DFT results

zinc monoxide, V_Zn-Cu_Zn complex, charge +1, spin 2, about C1 symmetry, nucleus: Cu with 4 O at 1.82 to 1.94 Å, part of the defect and with the most spin by DD-PBE0 on HSE06 geometries (remark: not checked against measurements; the ground state is unsure; sensitive to the k-mesh; rough, as it's sensitive to the k-mesh) -> nuclear quadrupole coupling constant e²qQ/h of ⁶³Cu 60.3 MHz
diamond cubic Si in Fd-3m, Cu on Si's site, charge +1, spin 1, about C3v symmetry, nucleus: Cu with 4 Si at 2.35 to 2.42 Å, part of the defect and with the most spin by PBEsol on HSE06 geometries (remark: not checked against measurements; the ground state is unsure; rough, as it's sensitive to the k-mesh) -> nuclear quadrupole coupling constant e²qQ/h of ⁶³Cu -27.3 MHz
sapphire (aluminum(III) oxide), Cu_i, charge 0, spin 1/2, about C1 symmetry, nucleus: Cu with 6 O at 2.01 to 2.35 Å and 2 Al at 2.12 to 2.28 Å, part of the defect, 2.12 Å from the atom with the most spin by r²SCAN on HSE06 geometries (remark: not checked against measurements; this charge is never the stable one) -> nuclear quadrupole coupling constant e²qQ/h of ⁶³Cu -12.2 MHz
quartz (silicon(IV) oxide) in #154, Cu_i-N_O complex, charge -1, spin 1/2, about C1 symmetry, nucleus: Cu with 1 N at 1.90 Å, 1 Si at 2.31 Å and 1 O at 2.36 Å, part of the defect and with the most spin by r²SCAN on HSE06 geometries (remark: not checked against measurements; this charge is never the stable one) -> nuclear quadrupole coupling constant e²qQ/h of ⁶³Cu 62.5 MHz
tetragonal strontium titanium trioxide in #140, Cu_Ti, charge -1, spin 1, about C1 symmetry, nucleus: Cu with 6 O at 1.97 to 2.00 Å, part of the defect and with the most spin by PBEsol on HSE06 geometries (remark: not checked against measurements; some of the distortion may be the host's own) -> nuclear quadrupole coupling constant e²qQ/h of ⁶³Cu 1.75 MHz
m-zirconium(IV) oxide, Cu_Zr, charge -2, spin 1/2, about C1 symmetry, nucleus: Cu with 4 O at 1.91 to 2.10 Å, part of the defect and with the most spin by PBEsol on HSE06 geometries (remark: not checked against measurements) -> nuclear quadrupole coupling constant e²qQ/h of ⁶³Cu 44.9 MHz
monoclinic HfO2 in P21/c, interstitial Cu, charge +2, spin 1/2, about Ci symmetry, nucleus: Cu with 4 O at 1.90 to 1.91 Å and 2 Hf at 2.55 Å, part of the defect and with the most spin by HSE06 (remark: not checked against measurements) -> nuclear quadrupole coupling constant e²qQ/h of ⁶³Cu 17.7 MHz, ηQ 0.10